Relaxed structures from a DFT study of interstitial As at the 30° Shockley partial in Si (Fd-3m)

They can include metastable forms and reference structures, such as a clean host or a free molecule. Learned potentials proposed many of the starting structures, and made any amorphous part.

The defect in the dipole's cell (AsSi576, charge -1), relaxed in r2SCAN:
577
Lattice="20.5541 -18.8822 0.9265 19.5229 18.8822 -0.7957 0 0 15.3992" pbc="T T T"
Si 11.998 9.031 -0.307
Si 27.568 9.825 -0.269
Si 25.38 6.676 -0.188
Si 25.362 9.024 -0.189
Si 14.241 9.805 -0.186
Si 14.272 12.17 -0.154
Si 21.017 2.741 -0.057
Si 16.55 3.53 -0.088
Si 16.501 5.886 -0.148
Si 23.171 5.884 -0.134
Si 18.726 6.667 -0.124
Si 18.709 9.023 -0.131
Si 20.932 9.808 -0.131
Si 20.943 12.165 -0.096
Si 16.512 12.952 -0.094
Si 23.162 12.952 -0.127
Si 23.199 15.308 -0.057
Si 16.58 15.311 -0.008
Si 18.816 16.106 0.002
Si 12.378 -0.412 0.14
Si 14.549 0.387 0.065
Si 12.422 -2.779 0.266
Si 25.752 -2.73 0.259
Si 28.105 -6.646 0.409
Si 10.29 -6.036 0.436
Si 10.285 -3.727 0.438
Si 30.378 -5.917 0.548
Si 8.05 -6.726 0.556
Si 5.881 -2.771 0.675
Si 30.64 -3.612 0.879
Si 5.952 -0.39 0.854
Si 3.788 0.412 0.948
Si 32.829 -2.812 1.074
Si 39.547 -0.406 1.078
Si 37.351 0.39 1.132
Si 4.063 2.767 1.167
Si 6.332 3.533 1.247
Si 32.86 -0.424 1.344
Si 6.378 5.898 1.322
Si 33.112 3.595 1.436
Si 33.131 5.935 1.477
Si 8.628 6.651 1.522
Si 30.908 2.84 1.63
Si 28.7 6.712 1.595
Si 28.688 9.051 1.625
Si 10.898 9.811 1.614
Si 9.184 -0.624 1.719
Si 10.948 2.695 1.682
Si 13.137 5.878 1.685
Si 26.504 5.892 1.719
Si 24.253 9.804 1.746
Si 28.9 -0.454 1.808
Si 24.348 2.745 1.834
Si 13.172 3.515 1.762
Si 26.549 3.539 1.756
Si 19.842 5.881 1.808
Si 15.369 6.664 1.764
Si 22.059 6.666 1.793
Si 15.363 9.024 1.752
Si 22.038 9.018 1.788
Si 17.594 9.808 1.794
Si 17.616 12.167 1.832
Si 24.255 12.152 1.778
Si 19.844 12.955 1.841
Si 24.469 0.391 1.919
Si 17.678 2.742 1.858
Si 19.894 3.526 1.858
Si 19.9 15.312 1.922
Si 22.121 16.111 1.893
Si 15.594 -0.402 2.038
Si 22.265 -0.399 1.963
Si 11.244 0.368 2.037
Si 17.798 0.389 1.996
Si 17.957 -16.121 2.101
Si 20.184 -15.322 2.084
Si 20.174 -3.536 2.108
Si 15.723 -2.756 2.125
Si 22.389 -2.752 2.111
Si 20.237 -12.965 2.153
Si 15.818 -12.164 2.206
Si 22.467 -12.179 2.17
Si 15.821 -9.815 2.229
Si 22.488 -9.819 2.197
Si 18.036 -9.029 2.193
Si 24.721 -9.039 2.245
Si 18.016 -6.676 2.178
Si 24.714 -6.678 2.22
Si 13.57 -5.908 2.242
Si 20.233 -5.891 2.167
Si 13.526 -3.555 2.191
Si 26.921 -3.536 2.217
Si 11.387 -9.069 2.346
Si 26.947 -5.894 2.305
Si 9.171 -2.884 2.329
Si 30.914 0.575 2.255
Si 29.209 -9.849 2.41
Si 11.376 -6.73 2.37
Si 29.154 -2.747 2.411
Si 31.486 -6.703 2.514
Si 6.944 -5.954 2.5
Si 6.963 -3.616 2.55
Si 33.742 -5.938 2.716
Si 7.256 0.367 2.702
Si 33.94 -3.592 2.926
Si 36.141 -2.781 2.912
Si 2.716 -0.402 2.866
Si 0.525 0.399 2.923
Si 36.314 -0.416 3.076
Si 34.15 0.384 3.162
Si 7.476 2.708 3.155
Si 34.204 2.762 3.317
Si 32.025 6.709 3.42
Si 9.746 3.433 3.539
Si 29.79 3.697 3.515
Si 9.754 5.824 3.483
Si 29.786 6.01 3.527
Si 11.995 6.633 3.593
Si 12.009 9.006 3.561
Si 27.582 9.811 3.577
Si 27.727 0.363 3.728
Si 14.315 2.734 3.727
Si 27.655 2.739 3.672
Si 16.495 5.88 3.704
Si 23.181 5.884 3.712
Si 18.72 6.665 3.726
Si 25.392 6.676 3.651
Si 18.709 9.022 3.72
Si 25.368 9.026 3.657
Si 14.248 9.79 3.68
Si 20.931 9.81 3.717
Si 14.278 12.153 3.722
Si 23.169 12.959 3.719
Si 21.023 2.742 3.789
Si 16.541 3.523 3.763
Si 23.231 3.53 3.756
Si 20.949 12.167 3.754
Si 16.517 12.944 3.772
Si 23.221 15.315 3.79
Si 18.95 -0.397 3.911
Si 25.541 -0.397 3.877
Si 14.434 0.384 3.944
Si 21.153 0.389 3.883
Si 16.63 15.3 3.898
Si 18.844 16.104 3.887
Si 21.273 -16.115 4.002
Si 23.516 -15.32 4.026
Si 16.844 -3.542 4.049
Si 19.05 -2.751 4.02
Si 12.222 -0.43 4.046
Si 16.885 -15.315 4.053
Si 16.918 -12.959 4.113
Si 23.576 -12.961 4.098
Si 19.137 -12.172 4.088
Si 19.147 -9.816 4.115
Si 21.37 -9.032 4.118
Si 21.353 -6.675 4.101
Si 16.901 -5.895 4.103
Si 23.579 -5.895 4.127
Si 23.527 -3.538 4.055
Si 12.413 -2.776 4.121
Si 25.749 -2.745 4.089
Si 25.818 -12.185 4.164
Si 12.507 -9.841 4.241
Si 25.847 -9.818 4.185
Si 14.712 -9.034 4.163
Si 14.692 -6.684 4.155
Si 28.089 -9.039 4.305
Si 28.103 -6.659 4.258
Si 10.246 -5.916 4.292
Si 10.225 -3.555 4.301
Si 8.047 -6.725 4.405
Si 30.346 -5.851 4.376
Si 30.364 -3.464 4.362
Si 5.923 -2.789 4.519
Si 6.131 -0.427 4.641
Si 32.662 -2.745 4.724
Si 30.935 0.602 4.703
Si 3.923 0.394 4.753
Si 32.993 -0.404 5.048
Si 39.509 -0.406 4.98
Si 4.082 2.758 5.008
Si 37.32 0.399 5.05
Si 6.345 3.522 5.081
Si 6.386 5.89 5.164
Si 33.13 3.609 5.256
Si 33.138 5.946 5.323
Si 30.928 2.858 5.353
Si 8.632 6.647 5.369
Si 10.883 9.834 5.447
Si 10.92 2.679 5.548
Si 13.131 5.857 5.546
Si 28.694 6.721 5.486
Si 28.687 9.057 5.495
Si 28.969 -0.362 5.633
Si 13.159 3.493 5.621
Si 26.543 3.541 5.591
Si 26.498 5.897 5.569
Si 15.366 6.649 5.62
Si 22.058 6.667 5.635
Si 15.367 9.008 5.61
Si 22.038 9.02 5.635
Si 17.598 9.798 5.649
Si 24.249 9.81 5.587
Si 24.251 12.155 5.629
Si 17.679 2.743 5.703
Si 24.343 2.745 5.686
Si 19.893 3.529 5.701
Si 19.842 5.883 5.653
Si 17.623 12.157 5.689
Si 19.852 12.95 5.694
Si 22.146 16.11 5.747
Si 15.624 -0.403 5.841
Si 22.246 -0.4 5.834
Si 17.817 0.391 5.813
Si 24.445 0.39 5.795
Si 19.929 15.307 5.786
Si 20.185 -15.316 5.944
Si 17.958 -16.114 5.966
Si 20.237 -12.959 6.008
Si 22.466 -12.171 6.024
Si 22.489 -9.811 6.048
Si 18.038 -9.027 6.044
Si 18.013 -6.674 6.031
Si 20.23 -5.891 6.018
Si 13.53 -3.558 6.039
Si 20.169 -3.537 5.956
Si 15.724 -2.757 5.964
Si 22.383 -2.753 5.954
Si 11.087 0.347 5.988
Si 15.824 -12.158 6.051
Si 15.822 -9.809 6.08
Si 24.723 -9.029 6.096
Si 24.719 -6.665 6.069
Si 13.575 -5.911 6.084
Si 26.954 -5.873 6.147
Si 26.925 -3.504 6.053
Si 11.388 -9.07 6.17
Si 11.379 -6.734 6.171
Si 29.164 -2.679 6.158
Si 29.206 -9.852 6.258
Si 31.457 -6.666 6.34
Si 9.146 -2.873 6.308
Si 6.939 -5.956 6.354
Si 6.947 -3.619 6.429
Si 33.702 -5.903 6.551
Si 33.744 -3.533 6.671
Si 36.011 -2.77 6.717
Si 2.784 -0.402 6.671
Si 0.592 0.4 6.743
Si 7.09 0.396 6.657
Si 9.14 -0.621 6.965
Si 36.159 -0.402 6.953
Si 7.447 2.726 7.026
Si 33.949 0.415 7.059
Si 34.157 2.779 7.169
Si 29.843 3.557 7.348
Si 9.746 5.831 7.337
Si 32.028 6.717 7.268
Si 9.732 3.442 7.396
Si 29.825 5.914 7.368
Si 11.987 6.645 7.438
Si 11.998 9.024 7.398
Si 27.567 9.829 7.425
Si 27.65 2.777 7.514
Si 25.37 6.697 7.484
Si 25.357 9.038 7.497
Si 14.238 9.806 7.515
Si 27.84 0.428 7.567
Si 14.331 2.73 7.577
Si 21.009 2.744 7.635
Si 16.55 3.526 7.614
Si 23.215 3.535 7.598
Si 16.504 5.88 7.556
Si 23.168 5.888 7.559
Si 18.728 6.664 7.578
Si 18.713 9.019 7.574
Si 20.936 9.806 7.57
Si 14.26 12.175 7.553
Si 20.948 12.162 7.609
Si 16.503 12.953 7.608
Si 23.166 12.952 7.574
Si 25.626 -0.388 7.699
Si 21.1 0.39 7.731
Si 16.558 15.313 7.705
Si 23.211 15.307 7.653
Si 18.804 16.105 7.709
Si 21.29 -16.113 7.85
Si 12.377 -0.412 7.84
Si 18.901 -0.399 7.766
Si 14.549 0.385 7.766
Si 16.859 -15.32 7.907
Si 23.53 -15.321 7.869
Si 23.582 -12.961 7.943
Si 19.13 -12.175 7.94
Si 21.354 -6.674 7.949
Si 16.832 -3.539 7.898
Si 23.52 -3.531 7.895
Si 19.035 -2.751 7.865
Si 25.744 -2.739 7.928
Si 16.907 -12.962 7.966
Si 25.824 -12.189 8.009
Si 19.145 -9.817 7.965
Si 25.848 -9.819 8.032
Si 14.707 -9.034 8.014
Si 21.369 -9.031 7.969
Si 14.682 -6.685 8.007
Si 16.892 -5.893 7.955
Si 23.579 -5.889 7.975
Si 12.423 -2.779 7.965
Si 12.493 -9.82 8.092
Si 28.093 -6.652 8.104
Si 10.291 -6.035 8.134
Si 10.286 -3.727 8.137
Si 30.339 -3.43 8.121
Si 28.087 -9.035 8.153
Si 30.329 -5.826 8.215
Si 8.05 -6.723 8.253
Si 5.89 -2.771 8.381
Si 32.605 -2.723 8.592
Si 5.955 -0.39 8.557
Si 3.792 0.412 8.653
Si 39.547 -0.407 8.784
Si 37.352 0.391 8.846
Si 4.065 2.767 8.87
Si 6.333 3.534 8.948
Si 32.827 -0.374 8.996
Si 6.377 5.898 9.023
Si 33.113 3.609 9.132
Si 33.132 5.947 9.176
Si 8.627 6.652 9.222
Si 30.897 2.893 9.316
Si 28.695 6.73 9.289
Si 28.688 9.064 9.322
Si 10.879 9.845 9.29
Si 9.187 -0.625 9.421
Si 10.949 2.694 9.383
Si 26.509 3.612 9.406
Si 13.139 5.875 9.386
Si 26.484 5.947 9.393
Si 24.255 9.803 9.444
Si 24.333 2.758 9.521
Si 13.174 3.513 9.463
Si 19.844 5.879 9.509
Si 15.37 6.664 9.464
Si 22.06 6.665 9.491
Si 15.362 9.025 9.45
Si 22.041 9.017 9.489
Si 17.593 9.808 9.493
Si 17.612 12.168 9.531
Si 24.259 12.151 9.479
Si 19.841 12.954 9.541
Si 22.241 -0.394 9.644
Si 28.815 -0.352 9.57
Si 24.438 0.4 9.589
Si 17.679 2.74 9.559
Si 19.894 3.526 9.557
Si 19.893 15.312 9.622
Si 22.118 16.109 9.595
Si 15.594 -0.403 9.739
Si 11.246 0.367 9.738
Si 17.798 0.388 9.695
Si 17.959 -16.12 9.806
Si 20.185 -15.321 9.787
Si 20.16 -3.536 9.797
Si 15.724 -2.756 9.826
Si 22.367 -2.747 9.788
Si 20.237 -12.963 9.855
Si 15.82 -12.158 9.906
Si 22.467 -12.177 9.871
Si 15.822 -9.81 9.929
Si 22.486 -9.817 9.897
Si 18.037 -9.027 9.892
Si 24.718 -9.036 9.944
Si 18.015 -6.675 9.878
Si 24.707 -6.673 9.918
Si 13.572 -5.906 9.942
Si 20.231 -5.89 9.865
Si 13.527 -3.553 9.892
Si 26.884 -3.517 9.89
Si 29.105 -2.693 9.921
Si 30.881 0.637 9.913
Si 11.389 -9.063 10.046
Si 26.936 -5.881 9.995
Si 9.176 -2.885 10.032
Si 29.203 -9.847 10.108
Si 11.377 -6.726 10.07
Si 31.452 -6.654 10.18
Si 6.947 -5.956 10.201
Si 6.97 -3.618 10.254
Si 33.699 -5.894 10.389
Si 7.26 0.368 10.404
Si 33.705 -3.531 10.542
Si 35.989 -2.781 10.558
Si 2.716 -0.404 10.569
Si 0.524 0.398 10.625
Si 36.269 -0.424 10.763
Si 34.099 0.37 10.869
Si 7.478 2.709 10.855
Si 34.187 2.753 11.011
Si 32.028 6.718 11.12
Si 9.748 3.436 11.239
Si 29.783 3.736 11.207
Si 9.754 5.828 11.181
Si 29.784 6.04 11.225
Si 11.998 9.027 11.24
Si 27.578 0.562 11.338
Si 27.601 2.886 11.32
Si 11.991 6.648 11.282
Si 27.584 9.811 11.28
Si 14.318 2.734 11.429
Si 16.496 5.881 11.403
Si 23.18 5.886 11.412
Si 18.722 6.665 11.427
Si 25.388 6.685 11.353
Si 18.709 9.022 11.418
Si 25.367 9.031 11.359
Si 14.236 9.812 11.362
Si 20.933 9.808 11.417
Si 14.257 12.18 11.393
Si 23.171 12.953 11.42
Si 21.022 2.744 11.489
Si 16.543 3.523 11.465
Si 23.229 3.533 11.455
Si 20.949 12.165 11.452
Si 16.499 12.954 11.458
Si 16.549 15.314 11.547
Si 23.221 15.311 11.488
Si 18.95 -0.397 11.611
Si 25.477 -0.377 11.554
Si 14.438 0.384 11.647
Si 21.151 0.391 11.581
Si 18.789 16.106 11.559
Si 21.272 -16.116 11.704
Si 23.515 -15.32 11.727
Si 23.488 -3.533 11.731
Si 19.054 -2.75 11.721
Si 12.225 -0.429 11.748
Si 16.871 -15.321 11.751
Si 16.913 -12.964 11.813
Si 23.574 -12.961 11.799
Si 19.132 -12.174 11.788
Si 19.144 -9.817 11.815
Si 21.368 -9.032 11.818
Si 21.35 -6.675 11.801
Si 16.904 -5.893 11.804
Si 23.575 -5.89 11.826
Si 16.848 -3.541 11.75
Si 12.418 -2.775 11.824
Si 25.691 -2.732 11.756
Si 25.816 -12.185 11.864
Si 12.51 -9.834 11.942
Si 25.842 -9.818 11.884
Si 14.714 -9.029 11.864
Si 14.694 -6.68 11.855
Si 28.084 -6.657 11.949
Si 30.291 -3.45 11.872
Si 28.081 -9.036 12.003
Si 10.248 -5.916 11.993
Si 10.229 -3.555 12.003
Si 8.049 -6.726 12.108
Si 30.313 -5.832 12.053
Si 5.923 -2.79 12.218
Si 6.132 -0.428 12.341
Si 30.881 0.624 12.347
Si 32.527 -2.727 12.492
Si 3.925 0.394 12.452
Si 39.488 -0.408 12.67
Si 37.291 0.388 12.739
Si 4.083 2.758 12.707
Si 32.908 -0.41 12.757
Si 6.346 3.523 12.78
Si 6.386 5.892 12.863
Si 30.909 2.863 13.039
Si 33.118 3.6 12.954
Si 33.134 5.939 13.023
Si 28.789 -0.193 13.142
Si 8.632 6.652 13.067
Si 10.882 9.847 13.133
Si 10.921 2.681 13.247
Si 13.128 5.868 13.238
Si 28.697 6.72 13.196
Si 28.689 9.056 13.201
Si 13.158 3.5 13.317
Si 26.532 3.564 13.306
Si 26.493 5.911 13.277
Si 15.363 6.659 13.313
Si 22.061 6.665 13.339
Si 15.359 9.021 13.296
Si 22.038 9.018 13.337
Si 17.593 9.805 13.341
Si 24.253 9.802 13.296
Si 24.252 12.149 13.332
Si 28.884 -2.484 13.405
Si 17.683 2.743 13.405
Si 24.338 2.752 13.388
Si 19.898 3.527 13.406
Si 19.845 5.882 13.355
Si 17.615 12.165 13.375
Si 19.845 12.953 13.386
Si 22.129 16.109 13.432
Si 15.63 -0.403 13.544
Si 22.24 -0.398 13.537
Si 17.824 0.391 13.517
Si 24.433 0.398 13.503
Si 19.903 15.311 13.458
Si 20.174 -15.321 13.642
Si 17.945 -16.123 13.662
Si 20.233 -12.963 13.707
Si 22.463 -12.172 13.723
Si 22.487 -9.812 13.748
Si 18.037 -9.028 13.745
Si 18.015 -6.675 13.733
Si 20.231 -5.891 13.72
Si 13.534 -3.558 13.741
Si 20.175 -3.536 13.66
Si 26.811 -3.5 13.724
Si 15.73 -2.756 13.668
Si 22.389 -2.751 13.661
Si 11.087 0.349 13.687
Si 15.82 -12.16 13.751
Si 15.822 -9.811 13.78
Si 24.721 -9.028 13.796
Si 24.719 -6.662 13.77
Si 13.577 -5.91 13.785
Si 26.955 -5.866 13.846
Si 11.389 -9.07 13.872
Si 11.381 -6.733 13.872
Si 29.206 -9.846 13.954
Si 31.462 -6.653 14.014
Si 9.146 -2.873 14.008
Si 6.939 -5.958 14.055
Si 6.946 -3.621 14.129
Si 33.711 -5.902 14.245
Si 33.729 -3.54 14.384
Si 35.995 -2.779 14.411
Si 2.777 -0.403 14.364
Si 0.583 0.398 14.432
Si 7.091 0.396 14.355
Si 36.134 -0.409 14.645
Si 9.14 -0.621 14.663
Si 7.448 2.727 14.724
As 30.555 -1.833 14.838
Si 33.911 0.387 14.767
Si 34.14 2.756 14.87
Si 9.747 5.833 15.034
Si 32.026 6.708 14.97
Si 9.732 3.445 15.094
Si 29.844 3.526 15.06
Si 29.828 5.891 15.075
Si 11.987 6.651 15.133
Si 27.647 2.755 15.219
Si 27.835 0.407 15.251
Si 14.33 2.735 15.274
Si 23.224 3.532 15.311
Si 25.621 -0.38 15.407
Si 21.114 0.387 15.446
Si 21.287 -16.115 15.545
Si 18.911 -0.399 15.473
Si 16.845 -15.331 15.604
Si 23.527 -15.321 15.566
Si 23.582 -12.961 15.642
Si 19.125 -12.179 15.639
Si 16.84 -3.54 15.602
Si 23.531 -3.53 15.61
Si 19.046 -2.752 15.573
Si 16.902 -12.971 15.664
Si 25.825 -12.188 15.708
Si 19.144 -9.821 15.665
Si 25.851 -9.818 15.731
Si 14.706 -9.038 15.715
Si 21.368 -9.033 15.67
Si 14.683 -6.687 15.708
Si 21.357 -6.674 15.651
Si 16.893 -5.894 15.656
Si 23.584 -5.889 15.679
Si 12.493 -9.827 15.793
Si 28.092 -9.031 15.852
